DFT results

formula & space group & functional & N(E) within ~0.2 eV of EF [states/eV per atom] \\
\hline
Al4TaTi2 & I4/mmm, tetragonal & DFT (LDA) & 0.552 \\
Ti3Se3S2Te & P1 & DFT (LDA) & 0.334 \\